DFT results

Compound & System & Theory & Remark & Result \\
\hline
perovskite phase of NaTaO$_3$ & (001) film, -2% biaxial epitaxial strain, Pnma & r2SCAN+rVV10 & not checked against measurements & mean distance between sodium and its coordinating neighbours 2.455 Å; shortest Na–X bond (X = any bonded atom) 2.315 Å; effective CN of Na atoms 7.2; maximum deviation of sodium from its ideal crystallographic position 0.16 Å; mean distance between tantalum and its coordinating neighbours 1.969 Å; shortest Ta–X bond (X = any bonded atom) 1.959 Å \\
Na-substituted SrTiO$_3$ perovskite (2 Na replacing Sr, 1 O vacancy, 4-f.u. cell) & lowest-energy configuration found, relaxed to zero stress, space group Cm & r2SCAN+rVV10 & not checked against measurements & mean distance between sodium and its coordinating neighbours 2.492 Å; shortest Na–X bond (X = any bonded atom) 2.331 Å; effective CN of Na atoms 6.3; maximum deviation of sodium from its ideal crystallographic position 0.16 Å; mean distance between strontium and its coordinating neighbours 2.600 Å; shortest Sr–X bond (X = any bonded atom) 2.504 Å \\